Computed values

Q: What does r²SCAN give for Pd4CuSe8 in F-43m, #216?
A: The shear modulus is 21.5 GPa, the Young's modulus is 57.6 GPa, the Poisson ratio is 0.34, the density is 6.59 g/cm³, the hydrostatic bulk modulus is 59.7 GPa and the universal anisotropy index is 0.51.

Task: estimate the r²SCAN result for MnCa5S6 in C2/m, #12.
Answer: shear modulus 42.0 GPa, Young's modulus 104 GPa, Poisson ratio 0.23, density 2.80 g/cm³, hydrostatic bulk modulus 64.3 GPa and universal anisotropy index 0.13

Q: What does r²SCAN give for langasite-type lanthanum gallogermanate?
A: The shear modulus is 50.6 GPa, the Young's modulus is 136 GPa, the Poisson ratio is 0.35, the density is 5.93 g/cm³, the hydrostatic bulk modulus is 146 GPa and the universal anisotropy index is 0.61.

Q: What does r²SCAN give for Nb5RuIr4 in P4/mmm?
A: The shear modulus is 87.1 GPa, the Young's modulus is 236 GPa, the Poisson ratio is 0.35, the density is 14 g/cm³, the hydrostatic bulk modulus is 266 GPa and the universal anisotropy index is 0.67.

Task: estimate the r2SCAN+rVV10 result for In2TeSe4 in I4/m.
Answer: shear modulus 18.0 GPa, Young's modulus 43.7 GPa, Poisson ratio 0.21, density 5.61 g/cm³, hydrostatic bulk modulus 24.3 GPa and universal anisotropy index 0.73

Q: What does r²SCAN give for TiUBaO6 in P2_1/c, #14?
A: The shear modulus is 32.2 GPa, the Young's modulus is 84.8 GPa, the Poisson ratio is 0.32, the density is 6.19 g/cm³, the hydrostatic bulk modulus is 68.6 GPa and the universal anisotropy index is 0.88.

Q: What does r²SCAN give for ScZr2AlN in P4/mmm?
A: The shear modulus is 53.6 GPa, the Young's modulus is 142 GPa, the Poisson ratio is 0.33, the density is 5.13 g/cm³, the hydrostatic bulk modulus is 140 GPa and the universal anisotropy index is 1.3.

Q: What does r²SCAN give for SnGa2Au2Sr in P-3m1, #164?
A: The shear modulus is 16.6 GPa, the Young's modulus is 45.6 GPa, the Poisson ratio is 0.37, the density is 9.04 g/cm³, the hydrostatic bulk modulus is 55.7 GPa and the universal anisotropy index is 0.61.